First-principles data

formula	space group	functional	volume per atom [Å³ per atom]
CaAuZn2Sn	I4mm, tetragonal	r²SCAN+SOC	21.3